formula & case & theory & remark & ¹⁷O C_Q [MHz] & electric field gradient asymmetry parameter \\
\hline
a-In-Zn-O (cation ratio In:Zn = 1:2) & O atom (bonded to 1 In and 3 Zn at 1.91 to 2.08 Å), defect-free, quenched sample 3 & DFT (r2SCAN) & such values missed their lab check; a learned potential made the glass & 2.83 & 0.85 \\